Task: estimate the DFT (r2SCAN) result for gamma′-Co4N (at 4 GPa).
Answer: computed Eg 0.0 eV

Q: What does DFT (LDA) give for Ga1 O7 Sc1 Zn4 (P63/mmc, No. 194) (remark: doubtful: it includes the strain energy of another functional's geometry)?
A: The formation energy is -2.2 eV/atom.

Task: estimate the MACE-MPA-0 (machine-learned potential) result for Co3 Hf2 Y1 (P4/mmm, No. 123).
Answer: atomic volume 17 A^3/atom

Task: estimate the WC result for Fe1 Mn1 Ni1 Pd1 (P2/m, No. 10) (remark: not the ground state).
Answer: total magnetic moment per atom 1.8 μB/atom